First-principles data

[PBE] alpha-AlNaO2, uniaxial strain ∥ [1-100]: +1% (remark: without LO-TO splitting): top zone-centre optical mode = 647 cm^-1
[PBEsol] L10 PdZn [P4/mmm, No. 123], uniaxial strain ∥ [100]: +1% (remark: without LO-TO splitting): top zone-centre optical mode = 213 cm^-1